Computed values

Na2FeCuAs2 (space group No. 115)
functional: r2SCAN
shear modulus: 30 GPa
Young's modulus: 74 GPa

Na3GaP2 (space group Ibam)
functional: HSE06
calculated least direct gap: 2.05 eV

SrSn (space group No. 63)
functional: PBE
density: 4.85 g/cm³
energy above competing phases: -72 meV/atom
cohesive energy: 3.07 eV/atom
states at Fermi level: 0.47 per eV per atom
lab value: density 5.02 g/cm³ (CrB type, X-ray diffraction)

Cs2InBi (space group No. 82), spin-restricted
functional: r2SCAN
volume: 52.4 Å³ per atom

MgTiBr6 (space group R-3)
functional: r2SCAN+rVV10
volume: 26.5 Å³ per atom

Hf5V2O13 (space group No. 8)
functional: PBE
largest atomic moment: 1.46 μB
magnetisation: 0.01 T
size of the spin polarisation at Fermi level: 17 %
lead of parallel spins over the best other order: -16 meV per magnetic atom

Tl2Sr2CaCu2O8 (space group No. 139)
functional: r2SCAN
formation energy: -1.73 eV per atom

CaNb3O6 (space group P-62m)
functional: r2SCAN
magnetic moment: 0.00 μB per atom

HgPdS2 (space group No. 14)
functional: r2SCAN+rVV10
magnetic moment: 0.00 μB per atom

SnO·2H2O (space group No. 36)
functional: HSE06
calculated band gap: 3.52 eV

NaLiThTeO6 (space group No. 84)
functional: r2SCAN
calculated least direct gap: 3.93 eV

potassium biselenite (KHSeO3) (space group No. 2)
functional: r2SCAN+rVV10
formation energy: -1.33 eV per atom
lab value: KHSeO3 (phase not stated): formation enthalpy -773.49 kJ/mol, or -1.3361 eV/atom (polycrystal, 298.15 K, solution calorimetry)

Li5Ni3Cu12 (space group R3m)
functional: r2SCAN
density: 7.02 g/cm³
energy above competing phases: 36 meV/atom
cohesive energy: 3.39 eV/atom
states at Fermi level: 0.39 per eV per atom

palladium(IV) fluoride (PdF4) (space group No. 33)
functional: r2SCAN
magnetic moment: 0.00 μB per atom

Dy4MoAl7 (space group No. 216)
functional: r2SCAN
density: 6.46 g/cm³
energy above competing phases: 45 meV/atom
states at Fermi level: 0.62 per eV per atom

Cs2ZnSiO4 (space group No. 36)
functional: r2SCAN
magnetic moment: 0.00 μB per atom

K3YIr2O9 (space group No. 164)
functional: HSE06
calculated band gap: 1.68 eV

Sc2TiFe3Si3 (space group No. 46)
functional: PBE
volume: 14.1 Å³ per atom

LiCd2InS4 (space group No. 8)
functional: HSE06
volume: 24.3 Å³ per atom

copper monoxide (CuO) (space group No. 131)
functional: HSE06
band gap by HSE06: 2.71 eV

NaLiAl2Te4 (space group No. 79)
functional: HSEsol
formation energy: -0.77 eV per atom

YCuOSe (space group P4/nmm)
functional: r2SCANh
magnetic moment: 0.00 μB per atom

LiMnFe4O8 (space group No. 12)
functional: r2SCAN+U
volume: 10.4 Å³ per atom

CsVN2 (space group No. 227)
functional: r2SCAN
magnetic moment: 0.00 μB per atom